First-principles data

PET-OMat-S (machine-learned potential) predicts that a Co-on-Fe substitution in FeNiAs4 in R-3m, no. 166 (substituted fraction x = 1/4) has an energy of substitution of -0.30 eV.
PET-OMat-S (machine-learned potential) gives a Ge-on-Si substitution in willemite-II Si3N4 (substituted fraction x = 1/12) an energy of substitution of 2.39 eV.
DFT (r2SCAN) gives an In-on-Mg substitution in spinel MgRh2O4 (substituted fraction x = 1/8) (remark: doubtful) an energy of substitution of 3.60 eV.
DFT (r2SCAN) predicts that substitutional Sn in lonsdaleite Ge (substituted fraction x = 1/36) (remark: doubtful: it includes the strain energy of another functional's geometry) has an energy of substitution of 0.29 eV.
PET-OMat-S (machine-learned potential) predicts that Pt substituting for Pd in SrPd2Ge2 in I4/mmm (1 in 10) has an energy of substitution of -0.18 eV.
rev-vdW-DF2 predicts that a P-on-Te substitution in MoSeTe in P-6m2, no. 187 (substituted fraction x = 1/8) has an energy of substitution of 0.36 eV.
DFT (PBEsol) predicts that substitutional B (site 1 of 2) in dhcp Al in P6_3/mmc, no. 194 (1-in-36 doping, with +2% equibiaxial strain parallel to (0001)) has an energy of substitution of 1.91 eV.
PET-MAD-S 1.6 (machine-learned potential) gives a Zn-on-Al substitution in NbAl12 in Im-3, no. 204 (substituted fraction x = 1/24) an energy of substitution of 0.21 eV.
DFT (LDA) predicts that an As-on-Sn substitution in GeSi2C2Sn in I-4m2, no. 119 (substituted fraction x = 1/5) has an energy of substitution of 0.88 eV.
PET-OMAD-S (machine-learned potential) predicts that a Se-on-As substitution in Ga3NPAs in P3m1, no. 156 (substituted fraction x = 1/4) has an energy of substitution of -0.67 eV.
PBE+D3(BJ) gives an As-on-O substitution (next to 3 W) in WVO4 in P-6m2, no. 187 (substituted fraction x = 1/16) an energy of substitution of 4.44 eV.
rev-vdW-DF2 predicts that an As-on-S substitution (next to 3 Mo) in TaMoS2Te2 in P3m1, no. 156 (substituted fraction x = 1/8) (remark: doubtful: the cells may differ in a second way, such as a distortion that only some of them made, so their differences needn't come from the stated change) has an energy of substitution of 1.54 eV.
DFT (PBEsol) predicts that a Pb-on-Sc substitution in YScGaN3 in P3m1, no. 156 (substituted fraction x = 1/4) has an energy of substitution of 6.94 eV.
MACE-MPA-0 (machine-learned potential) predicts that a Ga-on-Sb substitution in TiSb2 in I4/mcm, no. 140 (substituted fraction x = 1/16) has an energy of substitution of 0.52 eV.
DFT (PBEsol) predicts that a N-on-O substitution in NbO in Pm-3m, no. 221 (substituted fraction x = 1/12) has an energy of substitution of 1.84 eV.
r2SCAN+D3(BJ) gives a P-on-S substitution (next to 3 Mo) in TiMoS4 in P-6m2, no. 187 (substituted fraction x = 1/16) an energy of substitution of 1.82 eV.
PBE+D3(BJ) predicts that a Bi-on-Mo substitution in MoNbSe4 in P-6m2, no. 187 (substituted fraction x = 1/4) has an energy of substitution of 4.21 eV.
DFT (PBE) predicts that a Mn-on-Re substitution in TaRe in Cmmm, no. 65 (substituted fraction x = 1/16) has an energy of substitution of 0.47 eV.
optB88-vdW gives an I-on-Se substitution in MoTaS3Se in P3m1, no. 156 (substituted fraction x = 1/4) (remark: doubtful: it includes the strain energy of another functional's geometry) an energy of substitution of 0.73 eV.
SevenNet-0 (machine-learned potential) gives an As-on-O substitution (site 4 of 4) in Hf2TiSnO8 in P2, no. 3 (substituted fraction x = 1/32) an energy of substitution of 6.43 eV.
DFT (r2SCAN) gives a Si-on-Be substitution in antifluorite Be2B (substituted fraction x = 1/32) (remark: doubtful: it includes the strain energy of another functional's geometry) an energy of substitution of -1.06 eV.
PET-OMAD-S (machine-learned potential) predicts that Sc substituting for La in LaYAl2O6 in Imm2 (1 in 4) has an energy of substitution of -1.63 eV.
DFT (PBE) predicts that O substituting for N in HfMoCN in P3m1 (1 in 9) has an energy of substitution of -1.73 eV.
SevenNet-0 (machine-learned potential) predicts that a B-on-Si substitution (site 1 of 5) in GeSi9 in Cm, no. 8 (substituted fraction x = 1/27) has an energy of substitution of 0.50 eV.